Task: estimate the r2SCAN meta-GGA result for tetragonal Sc2PtCu2 (I4/mmm) ([110] axis strained uniaxially by -1.6%).
Answer: average DOS within approximately ±0.2 eV of the Fermi level 0.359 states/eV per atom, strain energy 2.413 meV per atom and uniaxial stress (tension positive) -2.981 GPa

Q: What does AM05 give for hexagonal Nb4Ga3 (P6/mmm) ([1-100] axis strained uniaxially by +0.5%)?
A: The average DOS within approximately ±0.2 eV of the Fermi level is 0.852 states/eV per atom.

Task: estimate the DFT-LDA result for VPt7 (Fm-3m) (at 2 GPa).
Answer: average DOS within approximately ±0.2 eV of the Fermi level 1.440 states/eV per atom, spin polarisation in the vicinity of the Fermi level 26.39 % and largest local magnetic moment (spin contribution) 1.030 μB

Task: estimate the DFT (PBEsol) result for orthorhombic HfRh5 (Cmmm).
Answer: average DOS within approximately ±0.2 eV of the Fermi level 1.149 states/eV per atom

Task: estimate the r2SCAN meta-GGA result for cubic K2HgF6 (Fm-3m).
Answer: average DOS within approximately ±0.2 eV of the Fermi level 0.855 states/eV per atom

Q: What does HSE06 hybrid DFT give for tetragonal MnRh2In (P4/mmm) (biaxially strained by -1% in the (001) plane)?
A: The average DOS within approximately ±0.2 eV of the Fermi level is 0.189 states/eV per atom, the spin polarisation in the vicinity of the Fermi level is -15.13 %, the largest local magnetic moment (spin contribution) is 4.296 μB, the strain energy is 2.573 meV per atom and the average in-plane stress (tensile positive) is -2.698 GPa.

Q: What does r2SCAN meta-GGA give for fcc Cu ([001] axis strained uniaxially by +1.5%)?
A: The average DOS within approximately ±0.2 eV of the Fermi level is 0.284 states/eV per atom, the Fermi-surface average of vF is 11.49 10⁵ m/s, the strain energy is 0.734 meV per atom and the uniaxial stress (tension positive) is 1.441 GPa.

Q: What does AM05 give for monoclinic La3Al2In4 (C2/m)?
A: The average DOS within approximately ±0.2 eV of the Fermi level is 0.457 states/eV per atom.

Q: What does r2SCAN+rVV10 give for tetragonal HfCoGa5 (P4/mmm)?
A: The average DOS within approximately ±0.2 eV of the Fermi level is 0.324 states/eV per atom.

Q: What does r2SCAN meta-GGA give for orthorhombic FeTi2Si2 (Immm) (+3% shear, axes [001] and [010])?
A: The average DOS within approximately ±0.2 eV of the Fermi level is 0.686 states/eV per atom, the strain energy is 5.225 meV per atom and the shear stress σs is 4.062 GPa.

Q: What does DFT-LDA give for hexagonal Cr2ZnN (P6_3/mmc)?
A: The average DOS within approximately ±0.2 eV of the Fermi level is 0.652 states/eV per atom.

Q: What does r2SCAN meta-GGA give for NiSn (C2/m)?
A: The average DOS within approximately ±0.2 eV of the Fermi level is 0.329 states/eV per atom, the arithmetic mean of the Voigt and Reuss shear moduli is 61.76 GPa, the polycrystalline Young's modulus (Hill) is 159.8 GPa, the polycrystalline Poisson's ratio ν (Hill average) is 0.294, the longitudinal sound velocity vl (polycrystalline) is 4.847 km s⁻¹ and the polycrystalline transverse sound velocity is 2.620 km s⁻¹.

Q: What does r2SCAN meta-GGA give for trigonal CaLaPd2As2 (P-3m1) (in the BaLaPd2As2 lattice)?
A: The average DOS within approximately ±0.2 eV of the Fermi level is 0.233 states/eV per atom.

Task: estimate the r2SCAN meta-GGA result for trigonal Cr4Zn2CN (P-3m1).
Answer: average DOS within approximately ±0.2 eV of the Fermi level 0.750 states/eV per atom, polycrystalline Poisson's ratio ν (Hill average) 0.239, longitudinal sound velocity vl (polycrystalline) 7.070 km s⁻¹, polycrystalline transverse sound velocity 4.142 km s⁻¹ and θD from the mean sound velocity 619.0 K

Task: estimate the PBEsol+SOC result for VRhCoNi (Pmmm) (on the lattice of VRhCoPt) (remark: doubtful).
Answer: average DOS within approximately ±0.2 eV of the Fermi level 0.732 states/eV per atom, largest local magnetic moment (spin contribution) 1.069 μB and max. abs. orbital moment on a single atom 0.065 μB

Q: What does HSE06 hybrid DFT give for hexagonal Pd3C (P6_322)?
A: The average DOS within approximately ±0.2 eV of the Fermi level is 0.301 states/eV per atom.

Task: estimate the DFT-LDA result for tetragonal ScCuNiGe2 (I-4m2) (in the YCuNiGe2 lattice).
Answer: average DOS within approximately ±0.2 eV of the Fermi level 0.429 states/eV per atom

Task: estimate the r2SCAN meta-GGA result for trigonal Sc3C2 (P-3m1).
Answer: average DOS within approximately ±0.2 eV of the Fermi level 0.330 states/eV per atom, arithmetic mean of the Voigt and Reuss shear moduli 37.69 GPa, polycrystalline Young's modulus (Hill) 96.53 GPa, c11 219.8 GPa, c12 61.71 GPa and c13 20.03 GPa

Task: estimate the DFT (PBEsol) result for CsCl-type CdO (at a pressure of 3 GPa).
Answer: average DOS within approximately ±0.2 eV of the Fermi level 0.292 states/eV per atom and Fermi-surface average of vF 1.574 10⁵ m/s

Task: estimate the DFT (PBEsol) result for Sr2ZrNbO6 (C2/m).
Answer: average DOS within approximately ±0.2 eV of the Fermi level 0.237 states/eV per atom, arithmetic mean of the Voigt and Reuss shear moduli 64.37 GPa, polycrystalline Young's modulus (Hill) 171.1 GPa, polycrystalline Poisson's ratio ν (Hill average) 0.329, longitudinal sound velocity vl (polycrystalline) 6.670 km s⁻¹ and polycrystalline transverse sound velocity 3.366 km s⁻¹

Q: What does optPBE-vdW give for hexagonal CaZnSi (P6_3/mmc) (biaxially strained by -1.5% in the (0001) plane)?
A: The average DOS within approximately ±0.2 eV of the Fermi level is 0.260 states/eV per atom, the strain energy is 5.056 meV per atom and the average in-plane stress (tensile positive) is -2.327 GPa.

Task: estimate the OFR2 result for hexagonal Y3Ni2AuAl3 (P-62m).
Answer: average DOS within approximately ±0.2 eV of the Fermi level 0.738 states/eV per atom

Q: What does DFT (PBEsol) give for tetragonal ZrVCu2Sn4 (P4mm) (in the ZrVCu2Ge4 lattice)?
A: The average DOS within approximately ±0.2 eV of the Fermi level is 0.280 states/eV per atom, the arithmetic mean of the Voigt and Reuss shear moduli is 101.6 GPa, the polycrystalline Young's modulus (Hill) is 270.6 GPa, the c11 is 385.0 GPa, the c12 is 298.7 GPa and the c13 is 196.2 GPa.

Q: What does vdW-DF2 give for tetragonal Co5CuAl4 (P4/mmm) (at a pressure of 10 GPa)?
A: The average DOS within approximately ±0.2 eV of the Fermi level is 0.617 states/eV per atom and the largest local magnetic moment (spin contribution) is 0.001 μB.

Q: What does DFT (PBEsol) give for tetragonal V2Pd3 (I4/mmm) ([110] axis strained uniaxially by +1.5%)?
A: The average DOS within approximately ±0.2 eV of the Fermi level is 0.997 states/eV per atom, the strain energy is 1.232 meV per atom and the uniaxial stress (tension positive) is 2.071 GPa.

Task: estimate the DFT-LDA result for TiPtSi2 (Pmmm) (-3% uniaxial strain along [010]).
Answer: average DOS within approximately ±0.2 eV of the Fermi level 0.533 states/eV per atom and Fermi-surface average of vF 4.974 10⁵ m/s

Task: estimate the r2SCAN-L result for monoclinic Co4Ag3Al (Cm) (NSP calculation).
Answer: average DOS within approximately ±0.2 eV of the Fermi level 1.345 states/eV per atom

Task: estimate the optPBE-vdW result for beta-Ta2N ([1-100] axis strained uniaxially by +1.2%).
Answer: average DOS within approximately ±0.2 eV of the Fermi level 0.363 states/eV per atom, strain energy 1.907 meV per atom and uniaxial stress (tension positive) 3.993 GPa

Q: What does r2SCAN meta-GGA give for Fe3Pd3Mn2 (Pmmm) (remark: not the ground state)?
A: The average DOS within approximately ±0.2 eV of the Fermi level is 0.561 states/eV per atom, the spin polarisation in the vicinity of the Fermi level is -55.13 % and the largest local magnetic moment (spin contribution) is 3.971 μB.

Q: What does OFR2 give for HfZr2Rh3 (Immm) (-1.5% biaxial strain in the (001) plane)?
A: The average DOS within approximately ±0.2 eV of the Fermi level is 0.390 states/eV per atom, the strain energy is 7.795 meV per atom and the average in-plane stress (tensile positive) is -4.770 GPa.

Q: What does DFT (PBEsol) give for hexagonal Rh4Co5Ni (P-6m2) ([11-20] axis strained uniaxially by +3%)?
A: The average DOS within approximately ±0.2 eV of the Fermi level is 1.311 states/eV per atom, the spin polarisation in the vicinity of the Fermi level is -10.84 %, the largest local magnetic moment (spin contribution) is 1.744 μB, the strain energy is 9.960 meV per atom and the uniaxial stress (tension positive) is 8.574 GPa.

Q: What does HISS give for CoCu4Ag4 (I4/mmm) (remark: not the ground state)?
A: The average DOS within approximately ±0.2 eV of the Fermi level is 0.208 states/eV per atom, the spin polarisation in the vicinity of the Fermi level is -5.47 % and the largest local magnetic moment (spin contribution) is 1.999 μB.